crystal	symmetry	theory	result
BaHf2Mg2O7	I4/mmm	r²SCAN	single-axis rms displacement u_rms (Ba, 0 K) 0.038 Å; single-axis rms displacement u_rms (Mg, 0 K) 0.050 Å; single-axis rms displacement u_rms (Hf, 0 K) 0.027 Å; single-axis rms displacement u_rms (O, 0 K) 0.057 Å
nickel ditelluride	Pa-3	r²SCAN	single-axis rms displacement u_rms (Ni, 0 K) 0.046 Å; single-axis rms displacement u_rms (Te, 0 K) 0.037 Å
BaF6SnZn	P3	r²SCAN	single-axis rms displacement u_rms (Ba, 0 K) 0.041 Å; single-axis rms displacement u_rms (Zn, 0 K) 0.046 Å; single-axis rms displacement u_rms (Sn, 0 K) 0.043 Å; single-axis rms displacement u_rms (F, 0 K) 0.072 Å
skutterudite iridium triantimonide	-	r²SCAN	single-axis rms displacement u_rms (Ir, 0 K) 0.027 Å; single-axis rms displacement u_rms (Sb, 0 K) 0.033 Å
alpha-cobaltous iodide	-	r²SCAN+U+rVV10	single-axis rms displacement u_rms (Co, 0 K) 0.052 Å; single-axis rms displacement u_rms (I, 0 K) 0.044 Å
Cs3Mo2Cl9	P63/mmc	r²SCAN+U+rVV10	single-axis rms displacement u_rms (Cs, 0 K) 0.050 Å; single-axis rms displacement u_rms (Mo, 0 K) 0.042 Å; single-axis rms displacement u_rms (Cl, 0 K) 0.062 Å
V4Co5As5	I-4	r²SCAN	single-axis rms displacement u_rms (V, 0 K) 0.037 Å; single-axis rms displacement u_rms (Co, 0 K) 0.036 Å; single-axis rms displacement u_rms (As, 0 K) 0.036 Å
orthorhombic antiperovskite AsCa3N	-	r²SCAN	single-axis rms displacement u_rms (Ca, 0 K) 0.054 Å; single-axis rms displacement u_rms (As, 0 K) 0.047 Å; single-axis rms displacement u_rms (N, 0 K) 0.057 Å